crystal & space group & method & result \\
\hline
TiZrAs & I4/mmm & r2SCAN meta-GGA & 4p-projected electron count per As site in the occupied bands 3.8; centre of gravity of the occupied As 4p states with respect to the Fermi energy -4.26 eV \\
InCdBr2F & P21/m & r2SCAN+rVV10 & 4p-projected electron count per Br site in the occupied bands 5.5; occupied Br 4p band centre relative to the VBM -2.52 eV; 2p-projected electron count per F site in the occupied bands 5.6; occupied F 2p band centre relative to the VBM -4.50 eV \\
BaTi4(PO4)6 & R-3 & r2SCAN meta-GGA & 2p-projected electron count per O site in the occupied bands 5.0; occupied O 2p band centre relative to the VBM -2.71 eV \\
Cu3Pt12Mn & P4/mmm & r2SCAN meta-GGA & 3d-projected electron count per Mn site in the occupied bands 5.5; centre of gravity of the occupied Mn 3d states with respect to the Fermi energy -2.96 eV; 5d-projected electron count per Pt site in the occupied bands 9.0; centre of gravity of the occupied Pt 5d states with respect to the Fermi energy -3.46 eV; 3d-projected electron count per Cu site in the occupied bands 9.7; centre of gravity of the occupied Cu 3d states with respect to the Fermi energy -2.34 eV \\
Sr3Y4Te8 & C2/m & r2SCAN+rVV10 & 4d-projected electron count per Y site in the occupied bands 2.0; 5s-projected electron count per Te site in the occupied bands 1.7; centre of gravity of the occupied Te 5s states with respect to the Fermi energy -12.08 eV; 5p-projected electron count per Te site in the occupied bands 4.9; centre of gravity of the occupied Te 5p states with respect to the Fermi energy -3.69 eV \\
Li13Si4 & Pbam & r2SCAN meta-GGA & 3p-projected electron count per Si site in the occupied bands 4.0; centre of gravity of the occupied Si 3p states with respect to the Fermi energy -1.65 eV \\
Tl2RbGeS3 & C2/m & r2SCAN+rVV10 & 4p-projected electron count per Rb site in the occupied bands 6.0; occupied Rb 4p band centre relative to the VBM -10.78 eV; 6s-projected electron count per Tl site in the occupied bands 1.9; occupied Tl 6s band centre relative to the VBM -4.52 eV; 6p-projected electron count per Tl site in the occupied bands 0.9; 4s-projected electron count per Ge site in the occupied bands 1.2 \\
IrYLa & C2/m & r2SCAN meta-GGA & 5d-projected electron count per La site in the occupied bands 2.3; centre of gravity of the occupied La 5d states with respect to the Fermi energy -1.92 eV; 4f-projected electron count per La site in the occupied bands 0.2; centre of gravity of the occupied La 4f states with respect to the Fermi energy -2.31 eV; 4d-projected electron count per Y site in the occupied bands 2.1; centre of gravity of the occupied Y 4d states with respect to the Fermi energy -2.14 eV \\
Ga2In2Ca5 & Cmce & r2SCAN meta-GGA & 4p-projected electron count per Ga site in the occupied bands 3.0; centre of gravity of the occupied Ga 4p states with respect to the Fermi energy -1.40 eV \\
Pd2ZrLaSb2 & P-3m1 & r2SCAN meta-GGA & 5d-projected electron count per La site in the occupied bands 2.2; centre of gravity of the occupied La 5d states with respect to the Fermi energy -2.65 eV; 4f-projected electron count per La site in the occupied bands 0.2; centre of gravity of the occupied La 4f states with respect to the Fermi energy -1.66 eV; 4d-projected electron count per Zr site in the occupied bands 3.0; centre of gravity of the occupied Zr 4d states with respect to the Fermi energy -2.70 eV \\
ordered W0.25Mo0.75B & Imm2 & r2SCAN meta-GGA & 5d-projected electron count per W site in the occupied bands 4.9; centre of gravity of the occupied W 5d states with respect to the Fermi energy -4.21 eV; 4d-projected electron count per Mo site in the occupied bands 5.2; centre of gravity of the occupied Mo 4d states with respect to the Fermi energy -3.91 eV; 2p-projected electron count per B site in the occupied bands 2.5; centre of gravity of the occupied B 2p states with respect to the Fermi energy -5.67 eV \\
pyrochlore ytterbium titanate & - & r2SCAN meta-GGA & 5d-projected electron count per Yb site in the occupied bands 1.1; occupied Yb 5d band centre relative to the VBM -3.40 eV; 4f-projected electron count per Yb site in the occupied bands 13.1; occupied Yb 4f band centre relative to the VBM -1.47 eV; 3d-projected electron count per Ti site in the occupied bands 1.9; occupied Ti 3d band centre relative to the VBM -3.58 eV \\